Calculated properties

(100)-oriented Hf1 O4 Ti1 surface (C2/m), thickness t = 5.0 Å
functional: DFT-PBEsol
ionization energy: 6.0 eV

Mo1 S4 W1 (Cm), two-dimensional structure, 2L
functional: DFT-PBE
remark: doubtful
ionization energy: 5.4 eV

HfO2 (P42/nmc), (100) surface, 3.5 Å film
functional: MS2
ionization energy: 6.1 eV

Mo1 S1 Te1, two-dimensional structure
functional: DFT-r2SCAN
remark: doubtful
ionization energy: 6.1 eV

diamond-cubic Ge (Fd-3m), (110) surface, 4.0 Å film, hydrogen-capped
functional: PBE+D3(BJ)
ionization energy: 4.9 eV

CdHgZn3S5 (R3m), (11-20) surface, 7.8 Å film
functional: DFT-r2SCAN
ionization energy: 6.2 eV

AgInTe2 (I-42d), (110) surface, 4.5 Å film
functional: DFT-PBEsol
ionization energy: 5.4 eV

(11-20)-oriented Al1 Ga1 O3 surface (R3c), thickness t = 9.9 Å
functional: DFT-PBE
ionization energy: 7.1 eV

(10-11)-oriented ilmenite-type ZnTiO3 surface, thickness t = 8.4 Å
functional: DFT-HSE06
ionization energy: 7.8 eV

S1 Sb2 Se1 Te1 (R3m), two-dimensional structure, 3L
functional: PBE+D3(BJ)
remark: doubtful
ionization energy: 4.8 eV

(11-20)-oriented Al2 As1 In1 Sb2 surface (P3m1), thickness t = 8.7 Å
functional: DFT (LDA)
ionization energy: 5.0 eV

(100)-oriented Mg2 O8 Sn3 surface (C2/m), thickness t = 4.9 Å
functional: PBE+D3(BJ)
ionization energy: 6.0 eV

(010)-oriented Ag4 Se1 Te1 surface (Pc), thickness t = 8.7 Å
functional: DFT-PBEsol
ionization energy: 4.8 eV

Pb5S3SeTe (R3m), (11-20) surface, 4.3 Å film
functional: DFT-PBE
ionization energy: 4.7 eV

InGaPSb (R3m), (11-20) surface, 8.6 Å film
functional: DFT-PBE
ionization energy: 4.8 eV

(11-20)-oriented Cd5 S2 Se1 Te2 surface (R3m), thickness t = 8.7 Å
functional: DFT-PBEsol
ionization energy: 5.5 eV